{"formula": "PtCrO₂", "sg": "C2/m", "case": "-3% uniaxial strain parallel to [001]", "xc": "DFT (PBE)", "average DOS within approximately ±0.4 eV of the Fermi level [states/eV per atom]": 0.170, "largest local spin magnetic moment μ_spin [μB]": 2.693, "ΔE vs. the undeformed cell [meV/atom]": 11.84, "uniaxial stress (+ tensile, − compressive) [GPa]": -10.81}
{"formula": "FeGe₂", "sg": "Fmmm", "case": "under 20 GPa", "xc": "DFT (PBEsol)", "average DOS within approximately ±0.4 eV of the Fermi level [states/eV per atom]": 0.459, "largest local spin magnetic moment μ_spin [μB]": 1.042, "experimental value": "FeGe2 (I4/mcm) at ambient pressure: ordered moment = 1 μB (for Fe, 4.2 K, approximate)"}
{"formula": "HfNbCN", "sg": "C2", "xc": "DFT (PBEsol)", "average DOS within approximately ±0.4 eV of the Fermi level [states/eV per atom]": 0.317, "ΔE relative to the R3m configuration [meV/atom]": -2.516}
{"formula": "W₃Ti₄MoSi₈", "sg": "Pm", "case": "-0.8% equibiaxial strain in (010)", "xc": "rev-vdW-DF2", "average DOS within approximately ±0.4 eV of the Fermi level [states/eV per atom]": 0.627}
{"formula": "Pt₆Au₅Zn", "sg": "P6̄m2", "case": "+1.6% equibiaxial strain in (101̄0)", "xc": "PW91", "average DOS within approximately ±0.4 eV of the Fermi level [states/eV per atom]": 0.518}
{"formula": "Ir₄GeSi₃", "sg": "Pmc2₁", "xc": "DFT (PBE)", "remark": "doubtful", "average DOS within approximately ±0.4 eV of the Fermi level [states/eV per atom]": 0.399}
{"formula": "Zr₃NbTi₄Si₈", "sg": "Pmm2", "case": "+1.6% equibiaxial strain in (001)", "xc": "revPBE", "average DOS within approximately ±0.4 eV of the Fermi level [states/eV per atom]": 0.578}
{"formula": "Sn5Ge11", "sg": "Pmm2", "case": "+1.5% biaxial strain in the (010) plane, other dimensions held", "xc": "DFT (LDA)", "average DOS within approximately ±0.4 eV of the Fermi level [states/eV per atom]": 0.075}
{"formula": "NiGe₂", "sg": "Cmce", "case": "-1% equibiaxial strain in (001)", "xc": "rVV10", "average DOS within approximately ±0.4 eV of the Fermi level [states/eV per atom]": 0.365}
{"formula": "Au4Al5Zn3", "sg": "P-42m", "xc": "r²SCAN+SOC", "average DOS within approximately ±0.4 eV of the Fermi level [states/eV per atom]": 0.315}
{"formula": "WMo", "sg": "I4₁/amd", "xc": "revTPSS", "average DOS within approximately ±0.4 eV of the Fermi level [states/eV per atom]": 0.558}
{"formula": "W₅MoN₆", "sg": "P6̄m2", "case": "under 5 GPa", "xc": "DFT (PBE)", "average DOS within approximately ±0.4 eV of the Fermi level [states/eV per atom]": 0.525}
{"formula": "Pb₃Si₃C₄Ge₂", "sg": "P3m1", "case": "constrained to the Sn₃Si₃C₄Ge₂ lattice", "xc": "DFT (r2SCAN)", "average DOS within approximately ±0.4 eV of the Fermi level [states/eV per atom]": 0.165}
{"formula": "Fe₇Co₄Ni₃", "sg": "P4/mmm", "case": "under 4 GPa", "xc": "DFT (PBEsol)", "average DOS within approximately ±0.4 eV of the Fermi level [states/eV per atom]": 1.055, "spin polarization P close to the Fermi level [%]": -67.16, "largest local spin magnetic moment μ_spin [μB]": 2.694}
{"formula": "ZrW₃Si₄", "sg": "Cmc2₁", "case": "constrained to the ZrTi₃Si₄ lattice", "xc": "DFT (PBEsol)", "average DOS within approximately ±0.4 eV of the Fermi level [states/eV per atom]": 0.599}
{"formula": "TaNbN₂", "sg": "Imm2", "case": "ordered Imm2 structure with 58% unlike-atom pairs", "xc": "DFT (LDA)", "average DOS within approximately ±0.4 eV of the Fermi level [states/eV per atom]": 0.100}
{"formula": "Mg₂Mn₃AlTe₈", "sg": "R3̄m", "xc": "vdW-DF-cx", "average DOS within approximately ±0.4 eV of the Fermi level [states/eV per atom]": 0.434, "spin polarization P close to the Fermi level [%]": 34.05, "largest local spin magnetic moment μ_spin [μB]": 3.709}
{"formula": "MgNiFe₄O₈", "sg": "R3m", "case": "under 3 GPa", "xc": "DFT (PBE)", "average DOS within approximately ±0.4 eV of the Fermi level [states/eV per atom]": 0.470, "spin polarization P close to the Fermi level [%]": -10.70, "largest local spin magnetic moment μ_spin [μB]": 3.824}
{"formula": "HfVS₄", "sg": "P6̄m2", "case": "ferromagnetically ordered", "xc": "DFT (PBEsol)", "average DOS within approximately ±0.4 eV of the Fermi level [states/eV per atom]": 0.382, "spin polarization P close to the Fermi level [%]": -18.57, "largest local spin magnetic moment μ_spin [μB]": 0.727}
{"formula": "Hf₃Ti₄N₇", "sg": "R3̄m", "case": "under 8 GPa", "xc": "SCAN", "average DOS within approximately ±0.4 eV of the Fermi level [states/eV per atom]": 0.349}
{"formula": "MgCuO₂", "sg": "P4mm", "case": "constrained to the MgSnO₂ lattice", "xc": "revTPSS", "remark": "doubtful", "average DOS within approximately ±0.4 eV of the Fermi level [states/eV per atom]": 0.322}
{"formula": "Ge₅Sn", "sg": "P2/m", "case": "+2.4% equibiaxial strain in (001)", "xc": "DFT (PBEsol)", "average DOS within approximately ±0.4 eV of the Fermi level [states/eV per atom]": 0.088, "ΔE vs. the undeformed cell [meV/atom]": 11.39, "⟨σ∥⟩ (tension positive) [GPa]": 3.027}
{"formula": "NbW3SSe7", "sg": "P3m1", "case": "+2% uniaxial strain along [1-100], other dimensions held", "xc": "GFN1-xTB (tight binding)", "average DOS within approximately ±0.4 eV of the Fermi level [states/eV per atom]": 0.289, "ΔE vs. the undeformed cell [meV/atom]": 3.441, "uniaxial stress (+ tensile, − compressive) [GPa]": 2.932}
{"formula": "WMo₂ReS₈", "sg": "Imm2", "case": "(010) biaxial strain, ε∥ = +2.4%, ε⊥ = 0", "xc": "PBE+D3(BJ)", "remark": "doubtful", "average DOS within approximately ±0.4 eV of the Fermi level [states/eV per atom]": 0.265}
{"formula": "VCo2NiSi2", "sg": "Pmc21", "case": "+1.6% biaxial strain in the (001) plane", "xc": "DFT (PBE)", "average DOS within approximately ±0.4 eV of the Fermi level [states/eV per atom]": 0.927, "spin polarization P close to the Fermi level [%]": 15.40, "largest local spin magnetic moment μ_spin [μB]": 0.951, "ΔE vs. the undeformed cell [meV/atom]": 5.156, "⟨σ∥⟩ (tension positive) [GPa]": 4.184}
{"formula": "Ba₃Au₂", "sg": "R3̄", "case": "-2% equibiaxial strain in (0001)", "xc": "PBE+D3", "average DOS within approximately ±0.4 eV of the Fermi level [states/eV per atom]": 0.802}
{"formula": "SnGeGaSb₃Se₈", "sg": "Pm", "xc": "DFT (r2SCAN)", "average DOS within approximately ±0.4 eV of the Fermi level [states/eV per atom]": 0.253}
{"formula": "NbMo3Se8", "sg": "Pm", "xc": "DFT (LDA)", "average DOS within approximately ±0.4 eV of the Fermi level [states/eV per atom]": 0.353}
{"formula": "Ti6CN5", "sg": "C2/m", "case": "+2.25% biaxial strain in the (100) plane, other dimensions held", "xc": "DFT (r2SCAN)", "average DOS within approximately ±0.4 eV of the Fermi level [states/eV per atom]": 0.368, "ΔE vs. the undeformed cell [meV/atom]": 19.50, "⟨σ∥⟩ (tension positive) [GPa]": 14.18}
{"formula": "Ta3AlC2", "sg": "P63/mmc", "case": "+3% uniaxial strain along [0001]", "xc": "LAK", "average DOS within approximately ±0.4 eV of the Fermi level [states/eV per atom]": 0.140}
{"formula": "NbW₃Se₈", "sg": "Pmm2", "xc": "GFN1-xTB (tight binding)", "average DOS within approximately ±0.4 eV of the Fermi level [states/eV per atom]": 0.304, "Hill-averaged shear modulus GH [GPa]": 32.58, "E_Hill [GPa]": 81.23}
{"formula": "IrPt₂Ni₅Si₈", "sg": "Pm", "case": "-2.4% equibiaxial strain in (001)", "xc": "r²SCAN+rVV10", "average DOS within approximately ±0.4 eV of the Fermi level [states/eV per atom]": 0.242, "ΔE vs. the undeformed cell [meV/atom]": 18.80, "⟨σ∥⟩ (tension positive) [GPa]": -10.01}